We ran HSE06 on Mo$_\text{i}$ in monoclinic hafnia (-1 charge state, S = 1/2, symmetry close to C1) and found that its total spin-up minus spin-down population of the Hf atoms is -0.08 electrons, its total spin-up minus spin-down population of the Mo atoms is 0.91 electrons and its total spin-up minus spin-down population of the O atoms is 0.17 electrons.

We ran r²SCAN on HSE06 geometries on Va$_\text{Hf}$ in HfSiO$_4$ (hafnium silicate) (space group I4$_1$/amd) (Q = +2, S = 1, ~C2) (remark: the state is in doubt) and found that its total spin-up minus spin-down population of the Hf atoms is -0.02 electrons, its total spin-up minus spin-down population of the O atoms is 2.04 electrons and its total spin-up minus spin-down population of the Si atoms is -0.02 electrons.